Task: estimate the TASK on r2SCAN geometries result for heavily doped Ge (Fd-3m) with Ga substituting for 1.85% of the host atoms (8.1×10²⁰ cm⁻³) (periodically doped with neutral impurities, r2SCAN cell parameters from before doping, excluding SOC, CB edge read at the L point) (remark: not checked against measurements).
Answer: ratio of doped to pristine band group velocity at the Fermi level, with supercell folding corrected for 1, Bloch character of the unfolded band at the Fermi energy 96 %, fraction of the band's weight on gallium at the Fermi surface 3.5 % and projection of the pristine host band onto the atom the dopant replaces, at the Fermi surface 1.9 %

Q: What does scalar-relativistic r2SCAN give for the Fe + Hg system (two neutral atoms in free space) (state: lowest found, ratio: interaction energy / unscreened nuclear repulsion energy) (remark: not checked against measurements)?
A: The Coulomb screening factor for atoms 2.4 Å apart is -6.38e-06 and the Coulomb screening factor for atoms 2.6 Å apart is -2.07e-05.

Q: What does r2SCAN-D4//ωB97X-D3(BJ) give for the gas-phase ion-pair formation e⁻ + PhCF3 → Ph⁺ + CF3⁻ + e⁻ (parent molecule: trifluoromethylbenzene) (remark: not checked against measurements)?
A: The thermochemical threshold Eth(0 K) is 11.09 eV.

Task: estimate the ωB97M-V/SMD//B3LYP-D4 with no outer waters result for [Zn(H₂O)₆]2+ in water (oct., spin mult. 1).
Answer: IAO charge on Zn 1.58 e, average intrinsic atomic orbital (IAO) charge per coordinated water molecule 0.07 e and partial charge on the most positive H atom from intrinsic atomic orbital analysis 0.436 e

Task: estimate the HSE06 ΔSCF on r2SCAN+rVV10 geometries result for a C atom (in C4H10Al; bonded to 3 H and C; C-C 1.53 Å) of reacted AlEt3 (split into C4H10Al (on O) and C2H5 (on Ga)) on OH-terminated amorphous InGaZnO₄ (6.9 OH nm⁻²) (adsorbed at a surface density of 0.86 × 10¹⁴ per cm²) (remark: not checked against measurements; one small patch, and a learned potential made the glass; the surface is metastable, as it has a lower form; other products may be lower).
Answer: C 1s binding energy shift relative to C bonded to 3 H and C in gas-phase AlEt3 -0.93 eV

Task: estimate the PBEsol result for the Hf(Co) defect in B20 cobalt monosilicide (P2₁3, No. 198) (remark: not checked against measurements).
Answer: change in defect formation energy at -1.5% volumetric strain under hydrostatic deformation 362 meV, change in defect formation energy at +1.5% volumetric strain under hydrostatic deformation -350 meV, E_f(ε) − E_f(0) for biaxial strain ε = -2% in the (001) plane 604 meV, E_f(ε) − E_f(0) for biaxial strain ε = +2% in the (001) plane -548 meV, ΔE^f (σ ∥ [100], ε = -1%) 106 meV and ΔE^f (σ ∥ [100], ε = +1%) -101 meV

Q: What does optB86b-vdW give for a bilayer of H-MoSTe (Te-Mo-S from the bottom) on WSe2 midway between AbA BcB and AbA CaC stacking (stacking written from the bottom layer up, anion sites capitalized, lattice mismatch fully accommodated by strain) (remark: not checked against measurements)?
A: The change in electrostatic potential from the bottom vacuum to the top vacuum is -1380.0 mV.

Task: estimate the rev-vdW-DF2 result for the band of the skeletal bend at N bonded to two C and Hf (mixed with the torsion of CH3 bonded to N; torsion of CH3 bonded to C; one mode per cell) at the reacting site before the step O-H* + O-Hf(NEtMe)3* → (O)2Hf(NEtMe)2* + HNEtMe (earlier: Hf(NEtMe)4 binds at O-H and loses NEtMe as HNEtMe) on a-SiO₂ (4.1 OH/nm²) (lateral cell size 1.5 nm²) (remark: not checked against measurements; one small patch, and a learned potential made the glass; less sure, as it couples to atoms that were held).
Answer: infrared intensity I⊥ (per cell, field perpendicular to the surface plane) 16 km/mol